Calculated properties

| Crystal | Space group | Case | Method | Result | experiment |
|---|---|---|---|---|---|
| Li$_{24}$RuNb$_{7}$O$_{28}$ | P1, triclinic | - | r2SCAN meta-GGA | ΔH$_{f}$ -2.38 eV per atom | - |
| calcite-type FeBO$_{3}$ | R$\bar{3}$c, rhombohedral | - | r²SCAN+U | maximum local moment m$_{max}$ 4.05 μB; J$_{s}$ 0.00 T; ferromagnetic stabilization energy relative to the lowest competing magnetic order -111 meV per magnetic atom | ordered moment = 4.7 μB (for Fe, 77 K), saturation magnetisation = 0.0115 T (300 K, weak ferromagnetic moment) |
| SrPdIn | Pnma | - | r2SCAN meta-GGA | compression modulus 58 GPa | - |
| Mn$_{5}$Fe$_{5}$Ga$_{2}$ | Cm, monoclinic | - | r2SCAN meta-GGA | G-modulus 55 GPa; Young modulus 140 GPa | - |
| Fe4Rh3 | R-3m | - | r2SCAN meta-GGA | crystal density 9.54 g cm⁻³; E$_{compound}$ − E$_{competing}$ phases 188 meV/atom; E$_{coh}$ per atom 5.03 eV per atom; DOS at the Fermi level 0.73 per eV per atom | - |
| Ni$_{7}$GaAs$_{2}$ | I4/mmm, tetragonal | - | r2SCAN meta-GGA | ΔH$_{f}$ -0.25 eV per atom | - |
| CrB-type ScSi | Cmcm | no spin | r2SCAN meta-GGA | ΔH$_{f}$ -0.87 eV per atom | - |
| Ti$_{4}$GaN$_{2}$ | Cmcm, orthorhombic | helium interstitial defect | r2SCAN meta-GGA | binding energy of a single interstitial He atom -3.41 eV; partial atomic volume of a single added He atom 3.6 Å³; change in total cell magnetisation on addition of one helium atom 0.00 μB | - |